Calculated properties

LAK run on HgRuP2 in R3m, no. 160 finished: atomic volume = 21.9 Å^3/atom
DFT-PBE run on ScIn2GaO6 in R3, no. 146, -1% equibiaxial strain in (0001) finished: atomic volume = 12.0 Å^3/atom
DFT-r2SCAN run on Cd4SeSTe2 in Pm, no. 6, +2.4% equibiaxial strain in (001) finished: atomic volume = 31.8 Å^3/atom
PET-MAD-S 1.6 (machine-learned potential) run on ZrMoN2 in R-3m, no. 166, -1.5% equibiaxial strain in (0001) finished: atomic volume = 10.9 Å^3/atom
LAK run on MgCd2Te3 in P3m1, no. 156 finished: atomic volume = 36.6 Å^3/atom
rVV10 run on Ge2Al2O5 in P-3m1, no. 164 finished: atomic volume = 11.4 Å^3/atom
GFN1-xTB (tight binding) run on GeSiC2 in P63mc, no. 186 finished: atomic volume = 11.8 Å^3/atom
MACE-MPA-0 (machine-learned potential) run on TlSbGe2N4 in I-4, no. 82 finished: atomic volume = 15.0 Å^3/atom
DFT-PBE run on HfZrO4 in Pmmn, no. 59 finished: atomic volume = 11.4 Å^3/atom
SevenNet-l3i5 (machine-learned potential) run on ZrGe2SiO8 in P3 finished: atomic volume = 20.2 Å^3/atom
PET-MAD-S 1.6 (machine-learned potential) run on Ge3Si in P3m1, no. 156, uniaxial [0001] strain of -0.5% finished: atomic volume = 22.1 Å^3/atom
DFT (LDA) run on Pb5S4Se in Immm finished: atomic volume = 25.0 Å^3/atom